{"compound": "freestanding (0001)-oriented α-Al2O3 (corundum structure, R-3c) film 8 cation layers thick", "system": "indexed with a = 4.8 Å, b = 4.8 Å, c = 13.0 Å, coverage of 1 NH3 per 20 Å² on each surface", "method": "PBEsol on r2SCAN+rVV10 geometries", "remark": "not checked against measurements; sensitive to the arrangement of H", "absolute value of the vacuum-level discontinuity across the film [eV]": 0.00}
{"compound": "a free-standing (100) film of 6 cation layers cut from polar orthorhombic (Pca21) HfO2", "system": "polar axis c, with 1 × (O replaced by NH) on each face per 25 Å² cell", "method": "PBEsol on r2SCAN+rVV10 geometries", "remark": "not checked against measurements; sensitive to the arrangement of H", "absolute value of the vacuum-level discontinuity across the film [eV]": 0.00}
{"compound": "slab model of the monoclinic Hf0.5Zr0.5O2 (010) surface (P21/c, free-standing, 6 cation layers)", "system": "Hf planes alternating with Zr planes, H2O coverage: 2 per 27 Å² cell on each face", "method": "r2SCAN+rVV10", "remark": "not checked against measurements; sensitive to the arrangement of H", "absolute value of the vacuum-level discontinuity across the film [eV]": 0.02, "IP − IP_bare (each from the bulk valence band edge and averaged over both faces) [eV]": -2.16}
{"compound": "freestanding (110)-oriented cubic Fm-3m ZrO2 thin film with a thickness of 8 cation layers", "system": "with 3 adsorbed H2O per face in a 36 Å² surface unit cell", "method": "r2SCAN on r2SCAN+rVV10 geometries", "remark": "not checked against measurements; the film left that phase as it relaxed, and what it became depends on the search; some molecules are loosely bound and turn easily; sensitive to the arrangement of H", "absolute value of the vacuum-level discontinuity across the film [eV]": 0.00}
{"compound": "a free-standing (-201) film of 6 cation layers cut from β (C2/m) Ga2O3", "system": "indexed on a 12.2 × 3.0 × 5.8 Å cell, 2×1 cell, with 2 HF taken up on each face per 45 Å² cell", "method": "LDA on r2SCAN+rVV10 geometries", "remark": "not checked against measurements; sensitive to the arrangement of H", "absolute value of the vacuum-level discontinuity across the film [eV]": 0.00}
{"compound": "freestanding anatase (I41/amd) TiO2 (100) slab with 8 cation layers", "system": "2 by 1 cell, each surface having taken up 4 HCl for every 72 Å²", "method": "r2SCAN+rVV10", "remark": "not checked against measurements; sensitive to the arrangement of H", "absolute value of the vacuum-level discontinuity across the film [eV]": 0.01, "IP − IP_bare (each from the bulk valence band edge and averaged over both faces) [eV]": 1.06}